Si$_{3}$Ge in the P-4m2 structure with 6.25% substitution of Ge by O (7.5×10²⁰ cm⁻³), ordered alloy, periodic array of neutral dopants, at the undoped r2SCAN lattice, site symmetry mm2, no spin-orbit coupling / LAK on r2SCAN geometries (remark: not checked against measurements) / VBM shift upon doping, with host-core alignment: -0.173 eV / valence-band-edge spectral weight after doping: 74 % / O contribution to the valence band maximum: 1.9 % / ΔE$_{C}$ on doping (host-core aligned): 0.198 eV / retained spectral weight at the conduction band minimum (CBM): 85 % / projection of the CBM state onto O: 3.0 %
AlN:Ge (P63mc, [Ge] = 3.0×10²¹ cm⁻³, 6.25% of Al sites), periodic dopants in the neutral charge state, lattice vectors of the r2SCAN-relaxed undoped host, spin-orbit effects omitted / TASK on r2SCAN geometries (remark: not checked against measurements; its carriers are neither clearly free nor bound) / VBM shift upon doping, with host-core alignment: -0.058 eV / valence-band-edge spectral weight after doping: 98 % / Ge contribution to the valence band maximum: 0.9 % / minority-spin VBM minus majority-spin VBM: 0.041 eV
3C-SiC (F-43m) with Be on 6.25% of the Si sites (3.0×10²¹ cm⁻³), periodic array of neutral dopants, at the undoped r2SCAN lattice, site symmetry -43m, no spin-orbit coupling / LAK on r2SCAN geometries (remark: not checked against measurements; another form is close in energy, and other methods may prefer it) / VBM shift upon doping, with host-core alignment: 0.354 eV / valence-band-edge spectral weight after doping: 82 % / Be contribution to the valence band maximum: 4.7 % / minority-spin VBM minus majority-spin VBM: 0.076 eV / ΔE$_{C}$ on doping (host-core aligned): 0.311 eV / retained spectral weight at the conduction band minimum (CBM): 99 %
Zn$_{2}$SnO$_{4}$ (P$_{4122}$) doped with Ge on 6.25% of the Sn sites (7.7×10²⁰ cm⁻³), periodic dopants in the neutral charge state, lattice vectors of the r2SCAN-relaxed undoped host, spin-orbit effects omitted / LAK on r2SCAN geometries (remark: not checked against measurements) / VBM shift upon doping, with host-core alignment: 0.005 eV / valence-band-edge spectral weight after doping: 99 % / Ge contribution to the valence band maximum: 0.0 % / ΔE$_{C}$ on doping (host-core aligned): -0.013 eV / retained spectral weight at the conduction band minimum (CBM): 100 % / projection of the CBM state onto Ge: 1.5 %
4H-SiC (space group P6₃mc) in which Mg replaces 6.25% of the C atoms (3.0×10²¹ cm⁻³), periodic array of neutral dopants, site beside 4 Si (quasi-cubic), at the undoped r2SCAN lattice, site symmetry 1, no spin-orbit coupling / LAK on r2SCAN geometries (remark: not checked against measurements; the structure may be peculiar to so small a cell; another form is close in energy, and other methods may prefer it) / VBM shift upon doping, with host-core alignment: -0.220 eV / valence-band-edge spectral weight after doping: 76 % / Mg contribution to the valence band maximum: 0.1 %
Sb-site-doped InSb (F-43m) with 2.3×10²⁰ Ge atoms per cm³ (1.56% of that sublattice), regular array of uncharged dopant atoms, r2SCAN+rVV10-optimized cell of the undoped host, spin-orbit effects omitted / TASK on r2SCAN geometries (remark: not checked against measurements) / VBM shift upon doping, with host-core alignment: 0.033 eV / valence-band-edge spectral weight after doping: 99 % / Ge contribution to the valence band maximum: 1.6 % / ΔE$_{C}$ on doping (host-core aligned): 0.014 eV / retained spectral weight at the conduction band minimum (CBM): 100 % / projection of the CBM state onto Ge: 0.9 %
GaN (P63mc) with Al on 6.25% of the Ga sites (2.7×10²¹ cm⁻³), periodic array of neutral dopants, at the undoped r2SCAN lattice, no spin-orbit coupling / LAK on r2SCAN geometries (remark: not checked against measurements) / VBM shift upon doping, with host-core alignment: -0.041 eV / valence-band-edge spectral weight after doping: 97 % / Al contribution to the valence band maximum: 0.4 % / ΔE$_{C}$ on doping (host-core aligned): 0.056 eV / retained spectral weight at the conduction band minimum (CBM): 100 % / projection of the CBM state onto Al: 1.1 %
In-site-doped InSb (F-43m) with 2.3×10²⁰ Si atoms per cm³ (1.56% of that sublattice), regular array of uncharged dopant atoms, r2SCAN+rVV10-optimized cell of the undoped host, spin-orbit effects omitted / LAK on r2SCAN geometries (remark: not checked against measurements) / VBM shift upon doping, with host-core alignment: -0.021 eV / valence-band-edge spectral weight after doping: 98 % / Si contribution to the valence band maximum: 0.1 % / ΔE$_{C}$ on doping (host-core aligned): -0.103 eV / retained spectral weight at the conduction band minimum (CBM): 89 % / projection of the CBM state onto Si: 2.4 %
InGaZnO4 (R3m) with Ta on 4% of the Ga sites (4.9×10²⁰ cm⁻³), crystal with Ga and Zn in separate layers, periodic array of neutral dopants, at the undoped r2SCAN lattice, no spin-orbit coupling / TASK on r2SCAN geometries (remark: not checked against measurements) / VBM shift upon doping, with host-core alignment: -0.016 eV / valence-band-edge spectral weight after doping: 91 % / Ta contribution to the valence band maximum: 0.0 % / ΔE$_{C}$ on doping (host-core aligned): -0.051 eV / retained spectral weight at the conduction band minimum (CBM): 99 % / projection of the CBM state onto Ta: 0.5 %
Te-site-doped ZnTe (F-43m) with 2.8×10²⁰ Br atoms per cm³ (1.56% of that sublattice), regular array of uncharged dopant atoms, r2SCAN+rVV10-optimized cell of the undoped host, spin-orbit effects omitted / TASK on r2SCAN geometries (remark: not checked against measurements) / VBM shift upon doping, with host-core alignment: -0.033 eV / valence-band-edge spectral weight after doping: 97 % / Br contribution to the valence band maximum: 0.2 % / ΔE$_{C}$ on doping (host-core aligned): -0.167 eV / retained spectral weight at the conduction band minimum (CBM): 66 % / projection of the CBM state onto Br: 3.1 %
Se-substituted 4H-SiC (P63mc, dopant concentration 7.6×10²⁰ cm⁻³, 1.56% of C positions), neutral dopants in a periodic cell, on a hexagonal site adjacent to 4 Si, pure-host r2SCAN lattice, site symmetry m, spin-orbit coupling excluded / r2SCAN meta-GGA (remark: not checked against measurements; another form is close in energy, and other methods may prefer it) / VBM shift upon doping, with host-core alignment: -0.002 eV / valence-band-edge spectral weight after doping: 95 % / Se contribution to the valence band maximum: 3.0 % / ΔE$_{C}$ on doping (host-core aligned): -0.035 eV / retained spectral weight at the conduction band minimum (CBM): 75 % / projection of the CBM state onto Se: 1.5 %
4H-SiC (space group P6₃mc) in which Be replaces 2.78% of the Si atoms (1.3×10²¹ cm⁻³), r2SCAN cell dimensions of the dopant-free crystal, periodic neutral dopants, h site 4-fold coordinated by C, local point group 3m, spin-orbit effects excluded / TASK on r2SCAN geometries (remark: not checked against measurements; another form is close in energy, and other methods may prefer it) / VBM shift upon doping, with host-core alignment: 0.305 eV / valence-band-edge spectral weight after doping: 60 % / Be contribution to the valence band maximum: 3.9 % / minority-spin VBM minus majority-spin VBM: 0.137 eV / ΔE$_{C}$ on doping (host-core aligned): 0.140 eV / retained spectral weight at the conduction band minimum (CBM): 99 %
GaAlAs$_{2}$ in the P-4m2 structure with 3.12% substitution of Al by Zn (3.4×10²⁰ cm⁻³), ordered alloy, periodically repeated neutral dopants, lattice constants fixed at the undoped r2SCAN values, no SOC / TASK on r2SCAN geometries (remark: not checked against measurements) / VBM shift upon doping, with host-core alignment: 0.080 eV / valence-band-edge spectral weight after doping: 93 % / Zn contribution to the valence band maximum: 2.1 % / ΔE$_{C}$ on doping (host-core aligned): 0.031 eV / retained spectral weight at the conduction band minimum (CBM): 99 % / projection of the CBM state onto Zn: 0.1 %
Zn-site-doped ZnTe (F-43m) with 2.8×10²⁰ Al atoms per cm³ (1.56% of that sublattice), regular array of uncharged dopant atoms, r2SCAN+rVV10-optimized cell of the undoped host, spin-orbit effects omitted / r2SCAN meta-GGA (remark: not checked against measurements) / VBM shift upon doping, with host-core alignment: -0.024 eV / valence-band-edge spectral weight after doping: 98 % / Al contribution to the valence band maximum: 0.1 % / ΔE$_{C}$ on doping (host-core aligned): -0.042 eV / retained spectral weight at the conduction band minimum (CBM): 96 % / projection of the CBM state onto Al: 2.4 %
InN:Te (P63mc, [Te] = 2.0×10²¹ cm⁻³, 6.25% of N sites), periodic dopants in the neutral charge state, lattice vectors of the r2SCAN-relaxed undoped host, spin-orbit effects omitted / r2SCAN meta-GGA (remark: not checked against measurements) / VBM shift upon doping, with host-core alignment: 0.172 eV / valence-band-edge spectral weight after doping: 61 % / Te contribution to the valence band maximum: 25 %
I-doped 2H-MoS$_{2}$ (P63/mmc, 6.25% of S sites substituted, 2.3×10²¹ cm⁻³), layered bulk crystal, periodic neutral dopants, pristine r2SCAN+rVV10 cell, no SOC / r2SCAN on r2SCAN+rVV10 geometries (remark: not checked against measurements; its carriers are neither clearly free nor bound) / VBM shift upon doping, with host-core alignment: 0.010 eV / valence-band-edge spectral weight after doping: 93 % / I contribution to the valence band maximum: 0.4 % / ΔE$_{C}$ on doping (host-core aligned): -0.210 eV / retained spectral weight at the conduction band minimum (CBM): 86 % / projection of the CBM state onto I: 5.1 %
Sb-doped 2H-WSe$_{2}$ (P63/mmc, 6.25% of Se sites substituted, 2.0×10²¹ cm⁻³), layered bulk crystal, periodic neutral dopants, pristine r2SCAN+rVV10 cell, no SOC / TASK on r2SCAN+rVV10 geometries (remark: not checked against measurements) / VBM shift upon doping, with host-core alignment: 0.137 eV / valence-band-edge spectral weight after doping: 96 % / Sb contribution to the valence band maximum: 5.0 % / minority-spin VBM minus majority-spin VBM: 0.060 eV / ΔE$_{C}$ on doping (host-core aligned): 0.021 eV / retained spectral weight at the conduction band minimum (CBM): 95 %
wurtzite CdSe (P6₃mc) in which 1.39% of the Se sites hold Br, a dopant density of 2.4×10²⁰ cm⁻³, regular array of uncharged dopant atoms, r2SCAN+rVV10-optimized cell of the undoped host, spin-orbit effects omitted / r2SCAN meta-GGA (remark: not checked against measurements) / VBM shift upon doping, with host-core alignment: -0.022 eV / valence-band-edge spectral weight after doping: 98 % / Br contribution to the valence band maximum: 0.1 % / ΔE$_{C}$ on doping (host-core aligned): -0.028 eV / retained spectral weight at the conduction band minimum (CBM): 100 % / projection of the CBM state onto Br: 0.4 %
Zn$_{2}$SnO$_{4}$ (P$_{4122}$) with 6.25% of the Zn sites occupied by Mo (1.5×10²¹ cm⁻³), ordered array of neutral impurities, 6 nearest-neighbor O, pure host's r2SCAN lattice, spin-orbit coupling neglected / TASK on r2SCAN geometries (remark: not checked against measurements) / VBM shift upon doping, with host-core alignment: -0.099 eV / valence-band-edge spectral weight after doping: 84 % / Mo contribution to the valence band maximum: 0.4 % / minority-spin VBM minus majority-spin VBM: 0.022 eV / ΔE$_{C}$ on doping (host-core aligned): -0.061 eV / retained spectral weight at the conduction band minimum (CBM): 98 %
BAs (F-43m) with 3.12% of the As atoms replaced by Te (1.1×10²¹ cm⁻³), periodic dopants in the neutral charge state, lattice vectors of the r2SCAN-relaxed undoped host, spin-orbit effects omitted / HSE06 on r2SCAN geometries (remark: not checked against measurements) / VBM shift upon doping, with host-core alignment: -0.051 eV / valence-band-edge spectral weight after doping: 100 % / Te contribution to the valence band maximum: 2.1 % / ΔE$_{C}$ on doping (host-core aligned): -0.113 eV / retained spectral weight at the conduction band minimum (CBM): 99 % / projection of the CBM state onto Te: 6.7 %
Fd-3m Ge_(1−x)Zn_x with x = 0.781% (3.4×10²⁰ substitutional Zn atoms per cm³), neutral dopants in a periodic supercell, undoped r2SCAN lattice parameters, without SOC, CBM taken at L / r2SCAN meta-GGA (remark: not checked against measurements) / VBM shift upon doping, with host-core alignment: 0.127 eV / valence-band-edge spectral weight after doping: 89 % / Zn contribution to the valence band maximum: 3.0 % / ΔE$_{C}$ on doping (host-core aligned): 0.041 eV / retained spectral weight at the conduction band minimum (CBM): 97 % / projection of the CBM state onto Zn: 0.2 %
AlSb (F-43m) with Se on 6.25% of the Sb sites (1.1×10²¹ cm⁻³), periodic array of neutral dopants, at the undoped r2SCAN+rVV10 lattice, no spin-orbit coupling / TASK on r2SCAN geometries (remark: not checked against measurements) / VBM shift upon doping, with host-core alignment: -0.108 eV / valence-band-edge spectral weight after doping: 93 % / Se contribution to the valence band maximum: 1.4 % / ΔE$_{C}$ on doping (host-core aligned): -0.186 eV / retained spectral weight at the conduction band minimum (CBM): 63 % / projection of the CBM state onto Se: 10 %
GaN:Ti (P63mc, [Ti] = 1.2×10²¹ cm⁻³, 2.78% of Ga sites), periodic array of neutral dopants, undoped r2SCAN lattice, site symmetry m, no SOC / LAK on r2SCAN geometries (remark: not checked against measurements; another form is close in energy, and other methods may prefer it; dopant states pin the Fermi level, so the carrier count is an estimate) / VBM shift upon doping, with host-core alignment: -0.060 eV / valence-band-edge spectral weight after doping: 95 % / Ti contribution to the valence band maximum: 0.6 % / minority-spin VBM minus majority-spin VBM: 0.003 eV / ΔE$_{C}$ on doping (host-core aligned): 0.051 eV / retained spectral weight at the conduction band minimum (CBM): 98 %
Sb-site-doped GaSb (F-43m) with 2.7×10²⁰ Ge atoms per cm³ (1.56% of that sublattice), regular array of uncharged dopant atoms, r2SCAN+rVV10-optimized cell of the undoped host, spin-orbit effects omitted / r2SCAN meta-GGA (remark: not checked against measurements) / VBM shift upon doping, with host-core alignment: 0.031 eV / valence-band-edge spectral weight after doping: 99 % / Ge contribution to the valence band maximum: 1.3 % / ΔE$_{C}$ on doping (host-core aligned): 0.012 eV / retained spectral weight at the conduction band minimum (CBM): 100 % / projection of the CBM state onto Ge: 0.8 %
Ce_Sr-doped cubic SrTiO$_{3}$ (Pm-3m) at 6.25% Sr-site occupancy (1.0×10^21 cm^-3), periodic dopants in the neutral charge state, lattice vectors of the r2SCAN-relaxed undoped host, spin-orbit effects omitted / r2SCAN meta-GGA (remark: not checked against measurements; forms that distort the whole host were lower) / VBM shift upon doping, with host-core alignment: -0.062 eV / valence-band-edge spectral weight after doping: 99 % / Ce contribution to the valence band maximum: 0.4 % / minority-spin VBM minus majority-spin VBM: 0.000 eV / ΔE$_{C}$ on doping (host-core aligned): 0.059 eV / retained spectral weight at the conduction band minimum (CBM): 100 %
Si$_{3}$Ge in the P-4m2 structure with 1.04% substitution of Si by N (3.8×10²⁰ cm⁻³), ordered alloy, periodic neutral doping, site next to 4 Si atoms, host r2SCAN lattice, single mirror plane at the site, without spin-orbit coupling / TASK on r2SCAN geometries (remark: not checked against measurements; another form is close in energy, and other methods may prefer it) / VBM shift upon doping, with host-core alignment: -0.016 eV / valence-band-edge spectral weight after doping: 94 % / N contribution to the valence band maximum: 1.0 % / minority-spin VBM minus majority-spin VBM: -0.012 eV / ΔE$_{C}$ on doping (host-core aligned): 0.006 eV / retained spectral weight at the conduction band minimum (CBM): 97 %
In-site-doped InP (F-43m) with 3.1×10²⁰ Ca atoms per cm³ (1.56% of that sublattice), regular array of uncharged dopant atoms, r2SCAN+rVV10-optimized cell of the undoped host, spin-orbit effects omitted / TASK on r2SCAN geometries (remark: not checked against measurements) / VBM shift upon doping, with host-core alignment: 0.023 eV / valence-band-edge spectral weight after doping: 96 % / Ca contribution to the valence band maximum: 1.1 % / ΔE$_{C}$ on doping (host-core aligned): 0.039 eV / retained spectral weight at the conduction band minimum (CBM): 96 % / projection of the CBM state onto Ca: 0.0 %
lanthanum-doped R3m InGaZnO$_{4}$ with a dopant concentration of 1.4×10²¹ cm⁻³ (11.1% of the indium sites), non-SOC calculation, crystal with distinct Ga and Zn layers, ordered array of charge-neutral dopants, undoped lattice constants from r2SCAN / LAK on r2SCAN geometries (remark: not checked against measurements) / VBM shift upon doping, with host-core alignment: 0.008 eV / valence-band-edge spectral weight after doping: 98 % / La contribution to the valence band maximum: 0.1 % / ΔE$_{C}$ on doping (host-core aligned): 0.169 eV / retained spectral weight at the conduction band minimum (CBM): 93 % / projection of the CBM state onto La: 0.4 %
Fd-3m Si_(1−x)S_x with x = 0.781% (3.9×10²⁰ substitutional S atoms per cm³), periodic dopants in the neutral charge state, lattice vectors of the r2SCAN-relaxed undoped host, spin-orbit effects omitted / r2SCAN meta-GGA (remark: not checked against measurements; its carriers are neither clearly free nor bound) / VBM shift upon doping, with host-core alignment: -0.043 eV / valence-band-edge spectral weight after doping: 97 % / S contribution to the valence band maximum: 0.7 %
Sb-site-doped InSb (F-43m) with 4.5×10²⁰ N atoms per cm³ (3.12% of that sublattice), regular array of uncharged dopant atoms, r2SCAN+rVV10-optimized cell of the undoped host, spin-orbit effects omitted / r2SCAN meta-GGA (remark: not checked against measurements; the doped cell's gap is inverted; the doped cell is a semimetal) / VBM shift upon doping, with host-core alignment: -0.038 eV / valence-band-edge spectral weight after doping: 92 % / N contribution to the valence band maximum: 1.1 % / ΔE$_{C}$ on doping (host-core aligned): -0.550 eV / retained spectral weight at the conduction band minimum (CBM): 62 % / projection of the CBM state onto N: 3.3 %
InP (F-43m) with Ga on 1.56% of the In sites (3.1×10²⁰ cm⁻³), periodic array of neutral dopants, at the undoped r2SCAN+rVV10 lattice, no spin-orbit coupling / LAK on r2SCAN geometries (remark: not checked against measurements) / VBM shift upon doping, with host-core alignment: -0.003 eV / valence-band-edge spectral weight after doping: 100 % / Ga contribution to the valence band maximum: 0.2 % / ΔE$_{C}$ on doping (host-core aligned): -0.019 eV / retained spectral weight at the conduction band minimum (CBM): 99 % / projection of the CBM state onto Ga: 1.2 %
Si$_{3}$Ge (space group P-4m2) with 4.17% of the Si atoms replaced by Pb (1.5×10²¹ cm⁻³), long-range-ordered alloy, q = 0 dopant with periodic images, nearest neighbors 2 Si and 2 Ge, r2SCAN lattice of the undoped host, site point group mm2, no SOC / HSE06 on r2SCAN geometries (remark: not checked against measurements; another form is close in energy, and other methods may prefer it) / VBM shift upon doping, with host-core alignment: 0.114 eV / valence-band-edge spectral weight after doping: 92 % / Pb contribution to the valence band maximum: 7.7 % / ΔE$_{C}$ on doping (host-core aligned): 0.007 eV / retained spectral weight at the conduction band minimum (CBM): 97 % / projection of the CBM state onto Pb: 2.1 %